ScTi3Co4 (P4/mmm) by DFT (r2SCAN) -> interband imaginary permittivity ε″ at 3 eV 25, interband imaginary permittivity ε″ at 5 eV 9.6
monoclinic C14H16ClNO2 (No. 4) by r2SCAN+rVV10 -> volume per atom 9.1 Å^3/atom
hexagonal Zr6Ti4Al3Sb3 (No. 189) by DFT (r2SCAN) -> N(E_F) 0.52 per eV per atom
monoclinic RbNa2Mn3(P2O7)2Cl (No. 15) by r2SCAN+U -> electron effective mass m_n* (density of states) 0.49 m0, N_c at 300 K 8.5e+18 cm^-3, energy of the next same-spin conduction band above the lowest conduction band 0.53 eV, hole DOS effective mass 15 m0, effective density of states at the valence band edge at 300 K 1.5e+21 cm^-3, E(VB) − E(VB−1) in the spin channel of the valence-band maximum 0.00 eV